amorphous In-Ga-Zn-O (In:Ga:Zn = 4:1:1), Ga atom (bonded to 4 O at 1.84 to 1.87 Å), no defects, quench #7 by HSE06 on r2SCAN geometries (remark: such values missed their lab check; a learned potential made the glass) → ⁷¹Ga quadrupole coupling C_Q (eQV_zz/h) -18.7 MHz
NiSi2 (nickel disilicide) [Fm-3m], randomly distributed F_Si substitutional defects, 5.8 defects per 100 lattice sites, i.e. 9% of the Si sublattice by DFT (PBEsol) (remark: many defects may have changed form on relaxing; not fully relaxed) → atomic RMSD from ideal lattice sites 0.32 Å, maximum principal strain relative to the perfect crystal at equal volume, in any cell, ±2 percentage points 0.7 %
Ni3Si [Pm-3m], Mo migration by the vacancy mechanism, on Ni's site, paired with a vacancy of Ni by DFT (r2SCAN) → Bader charge on Mo in the most stable configuration 0.59 e, local magnetic moment on Mo in the most stable configuration 0 μB, ΔV_rel (ground state) 3.4 Å³, closest Mo-Ni contact in the lowest-energy structure 2.44 Å, closest Mo-Si contact in the lowest-energy structure 2.48 Å
zinc blende aluminum arsenide, tellurium-vacancy pair (TeAs–VAs), charge 0, atom: As with 4 Al at 2.44 to 2.46 Å, 4.1 Å from the defect by DFT (r2SCAN) (remark: leaves out electrons in basins with no nucleus) → ground-state partial charge on arsenic from Bader analysis -1.99 e, As Bader charge variation ΔQ with respect to the perfect lattice 0.00 e
IrSi (iridium monosilicide) [Pnma], rhodium incorporated on the silicon sublattice (RhSi), Δμi ≤ 0 and vacancy E_f ≥ 0 as the only bounds on the rich limits, no limits from other compounds by optB86b-vdW on r2SCAN geometries (remark: not checked against measurements) → solution energy of Rh under Ir-rich conditions, relative to bulk Rh 1.74 eV, solution energy of Rh under Si-rich conditions, relative to bulk Rh 3.03 eV
amorphous In-Ga oxide (In:Ga = 1:2), Ga atom (bonded to 4 O; 2.41 Å from the defect) at an O vacancy (charge +2; the missing O was bonded to 1 In and 2 Ga; nearest metals Ga at 2.4 Å, In at 2.5 Å, Ga at 2.5 Å, In at 3.1 Å and Ga at 3.6 Å) by LAK on r2SCAN geometries (remark: such values missed their lab check; a learned potential made the glass; includes a lasting rearrangement of the glass) → ⁷¹Ga quadrupole coupling C_Q (eQV_zz/h) 24.3 MHz
4H-silicon carbide [P63mc], germanium-magnesium pair (GeSi–MgSi), at the h site of Si and the k site of Si, spin moment 1 μB in charge state -1 and 0 μB in charge state -2 by HISS (remark: the pair isn't bound at some charges; from an extrapolated curve; such barriers missed their lab check, and real ones can be far lower) → height of the crossing point above the initial-state minimum in the configuration coordinate diagram, hole capture at q = -2 0.78 eV
the reaction NH3* → NH2* + H* on Mo(110) precovered with 2.3 acac per nm², 1.75 nm² cell, acac: acetylacetonate by harmonic transition-state theory on rev-vdW-DF2 (remark: this method missed its lab check on clean surfaces' barriers; the layer has a lower arrangement that the search missed; any barrier to entering the layer is left out) → log10 of the reactive sticking coefficient at 300 °C, neglecting site blocking by the layer -0.4
amorphous In-Ga oxide (In:Ga = 1:5), Ga atom (bonded to 5 O; to 4 O without the defect; 3.67 Å from the defect) at an O vacancy holding one H (charge +1; as H on metal; the missing O was bonded to 1 In and 2 Ga; nearest metals Ga at 1.8 Å, In at 2.3 Å, Ga at 3.0 Å, Ga at 3.6 Å and Ga at 3.7 Å) by DFT (r2SCAN) (remark: not checked against measurements; a learned potential made the glass; includes a lasting rearrangement of the glass; without the cell's charged background, about 0.2 eV higher per unit of positive charge; with the core hole its sign may differ) → initial-state Ga 1s core-level shift (CLS) from the mean Ga binding energy in the defect-free film -0.52 eV, ΔEB(Ga 1s, initial state) with respect to the same site in the defect-free cell -0.34 eV
adsorbate-free Cu(100), surface Cu atom (bonded to 8 Cu, and to Cl of the adsorbate; level with the adsorbate-free surface's top heavy atom; one of 6 alike) beside the adsorbed product of the step WCl5 → WCl4* + Cl*, 0.99 nm⁻² coverage by PBEsol ΔSCF on r2SCAN+rVV10 geometries (remark: its lab check passed, but had no case like this; may be in another magnetic state; the product may have lower forms) → binding energy of the Cu 2p3/2 photoemission line (zero at the Fermi level, calibrated using one measured line) 932.42 eV, XPS chemical shift of Cu 2p3/2 from the substrate component -0.39 eV
diffusion of the interstitial C along the coincidence interface of Al-terminated θ-CuAl2(001) with O-terminated α-quartz SiO2(0001), surface cell ratio 3:5, misorientation 15°, ε1 = 3.5% and ε2 = -0.4% in SiO2 by DFT (r2SCAN) (remark: this method missed its lab check; an idealized interface; some host atoms leave their sites in the lowest form) → defect segregation energy with respect to bulk CuAl2 (negative = bound) -1.11 eV
vitreous Si4O5N2, reaction Si-N + HCl → Si-Cl + H-N of one molecule with one Si-N bond, one bond picked for low TS energy, r = 1.75 Å, attacked Si coordination: 2 O + 2 N, leaving N coordination: 3 Si (115°, 129° to the bond) by r2SCAN+rVV10 (remark: a learned potential made the glass; rough, as the saddle's unstable mode wasn't resolved; the attacked bond doesn't fully break) → zero-point energy (ZPE) contribution to the transition state energy, referenced to the isolated molecule and the empty glass 0.05 eV
manganese substituting for Al at the Σ3 (112)[1-10] symmetric tilt grain boundary in L1₂ Al3Sc, 0.61 solute atoms/nm² by DFT (PBEsol) (remark: not checked against measurements; the functionals disagree on the sign) → segregation energy at the most favorable site relative to the corresponding bulk Al3Sc site, negative if segregating 0.07 eV
amorphous Al2O3 film on amorphous InGaZnO4, Al atom (bonded to 4 O at 1.69 to 1.82 Å; 2.8 Å from the defect's centre; 4.0 Å into the amorphous Al2O3 from the interface) at an O vacancy with added N (charge +4; spin moment 1 μB; 1.5 Å into the amorphous Al2O3 from the interface) in a stack by PBEsol ΔSCF on HSE06 geometries (remark: atoms' shifts narrowly missed their lab check; one small model of the interface; includes a wider rearrangement of the stack; an unsure alignment; atoms move off their sites; the frozen core made Al's shifts 12% off in test molecules) → initial-state (IS) core-level shift ΔEIS of Al 2p, with the mean binding energy inside the defect-free amorphous Al2O3 taken as zero 0.55 eV, Al 2p final-state shift, referenced to the mean peak position in the interior of the pristine amorphous Al2O3 0.01 eV
transition state in the aqueous oxidation of the Si-Si bond of Si(OH)2-Si on an edge of a ten-atom cage cut from silicon and capped with H, as on a (100) face (a cluster model of silicon) by ClO⁻, 3 further explicit waters, etchant at 1 mol/L, one-step oxidation; at this point: 2 Si-O bonds form, Si-Si breaks and O-Cl breaks by B3LYP-D4/C-PCM → Si–Si distance to the leaving group 2.363 Å, imag. freq. (abs. value) 134 cm^-1, r(Si–O, forming) 2.298 Å, angle between the forming bond and the leaving-group bond 78 °
reaction Co(CO)3(NO)* → Co(CO)3* + NO* on Co/Si-terminated CoSi(100) precovered with 4.3 I per nm², supercell area of 1.17 nm² by harmonic transition-state theory on RPBE//rev-vdW-DF2 (remark: any barrier to entering the layer is left out; may be too fast, as any rise to the separated fragments isn't counted) → log10 of the reactive sticking coefficient at 300 °C, neglecting site blocking by the layer -14.3
gas-phase conversion of SiBr4 to SiBr3NHC(CH3)3 via protonolysis by (CH3)3CNH2 with release of HBr by transition-state theory with Eckart tunneling on ωB97M-V//ωB97X-D3(BJ) (remark: this method missed its lab check on rates) → log10(k∞/cm³ molecule⁻¹ s⁻¹) at 100 °C -20.6, log10(k∞/cm³ molecule⁻¹ s⁻¹) at 200 °C -19.6, log10(k∞/cm³ molecule⁻¹ s⁻¹) at 300 °C -18.9, log10(k∞/cm³ molecule⁻¹ s⁻¹) at 400 °C -18.4
anatase (TiO2)_16 containing 1 substitutional C at Ti positions, fully relaxed, space group P1 by r2SCAN+rVV10 (remark: not checked against measurements) → O contribution to the valence band maximum 0.96, Ti character of the CBM 0.97
Hf0.5Zr0.5O2 (Pca2₁) doped with Ti at 12.5% of the cation sublattice, ε = +2% (biaxial), (111) film, Hf14Zr14Ti4O64 SQS supercell, uniform P reversal, oxygen moving across the cation planes via a Pbcm structure by DFT (r2SCAN) (remark: not checked against measurements) → barrier height for polarization switching 168.0 meV per formula unit, end-point energy difference of the switching path (final minus initial) at fixed dopant arrangement 4.4 meV per formula unit, Ps = ΔP/2 along the c axis 86.9 μC cm⁻²
gas-phase abstraction Si(CH3)3(N(CH3)2) + Cl → Si(CH2)(CH3)2(N(CH3)2) + HCl by PW6B95-D3(BJ)//ωB97X-D3(BJ) → enthalpy of reaction at 298 K -8.7 kJ mol⁻¹
a single Ga adatom on W(100) by transition-state theory on r2SCAN+rVV10 (remark: this method missed its lab check on barriers; the slab's magnetism may be an artefact) → rate constant k_hop(25 °C) per path, second easiest direction 2.8e-15 s⁻¹, rate constant k_hop(100 °C) per path, second easiest direction 8.3e-10 s⁻¹, rate constant k_hop(250 °C) per path, second easiest direction 0.0015 s⁻¹, rate constant k_hop(400 °C) per path, second easiest direction 4.3 s⁻¹
c-boron nitride, chlorine incorporated on the nitrogen sublattice (ClN), uncharged by r2SCAN + T-matrix (remark: not checked against measurements) → ν_res, lowest resonant scattering frequency of phonons, sharp or broad, from phase shifts 11 THz
Al2SiO5 on GaN(0001), N atom (bonded to 3 Ga at 1.93 to 1.95 Å and 1 Ge at 2.03 Å; bonded to the added Ge; 1.6 Å into the GaN from the interface at the Ga face (0001) of GaN) at a Ga dangling bond (backed by three N) with Ge in place of the Ga (charge 0; 0.6 Å into the GaN from the interface at the Ga face (0001) of GaN) in a stack by PBEsol ΔSCF on HSE06 geometries (remark: atoms' shifts narrowly missed their lab check; one small model of the interface) → change in the same atom's N 1s binding energy on introducing the defect 0.00 eV, initial-state part of the defect-induced N 1s BE shift (same atom, with vs. without the defect) 0.15 eV, contribution of final-state screening to the nitrogen 1s XPS shift compared with the same atom without the defect -0.15 eV
orthorhombic Hf0.5Zr0.5O2(100) on amorphous SiO2, Zr atom (bonded to 6 O at 2.02 to 2.33 Å; 2.3 Å from the defect's centre; 1.5 Å into the orthorhombic Hf0.5Zr0.5O2 from the interface) at an O vacancy (charge 0; 0.4 Å into the orthorhombic Hf0.5Zr0.5O2 from the interface) in a stack by HSE06 ΔSCF (remark: atoms' shifts narrowly missed their lab check; one small model of the interface; the alloy is an ordered stand-in) → Zr 3d core-level shift vs. the average line in pristine orthorhombic Hf0.5Zr0.5O2 0.13 eV